## Hf2NbTe6 [C2/m]
r2SCAN+D3(BJ) results
volume: 30 Å³/atom

## tetragonal SrPbCo4C4 [I422]
r2SCAN+rVV10 results
volume: 15 Å³/atom